Computed values

hybrid DFT (HSE06) run on In2Sc2Ni (Fmmm) (remark: doubtful: the k-mesh, or the interpolation on it, may be too coarse) finished: cell volume per atom = 20.5 A^3/atom
PET-MAD-S 1.6 (machine-learned potential) run on Sc2AlN3 (I4/mmm), +2.25% uniaxial strain along [001] finished: energy relative to the unstrained structure = 5.154 meV atom⁻¹, uniaxial tensile stress (negative in compression) = 6.736 GPa
MACE-MPA-0 (machine-learned potential) run on Mn2FeAl (P4/mmm) (remark: doubtful: it relaxed to a cell whose proportions differ from the given one's by over 8%) finished: Hill shear modulus = 58.85 GPa, E_Hill = 154.5 GPa, elastic tensor component C11 = 210.8 GPa, elastic tensor component C12 = 71.26 GPa, elastic tensor component C13 = 131.1 GPa, elastic tensor component C33 = 148.2 GPa
DFT (r2SCAN) run on Sc2HgIn (Fm-3m) finished: cell volume per atom = 22.0 A^3/atom
DFT (r2SCAN) run on SrIn₅Pd₂ (Immm, no. 71) finished: N(E) within ~0.4 eV of EF = 0.326 states/eV per atom, highest zone-center phonon frequency of the computed cell = 211.8 cm^-1
HSE06+BSE run on rutile HfO2 (P42/mnm) finished: binding energy of the lowest zero-momentum exciton = 0.543 eV, refractive index n at 589 nm with electron-hole interaction = 2.110; vs expt.: HfO2 (phase not stated): refractive index = 1.95 (infrared)
DFT (r2SCAN) run on Zn₂HfO₄ (C2/m, no. 12), +1% equibiaxial strain in (010), other strain components zero finished: minimum optical phonon frequency ω_min at the Γ point (imaginary modes negative) = 85.89 cm^-1
DFT (r2SCAN) run on CuNiGe₄ (R3̄m, no. 166) finished: minimum optical phonon frequency ω_min at the Γ point (imaginary modes negative) = 60.38 cm^-1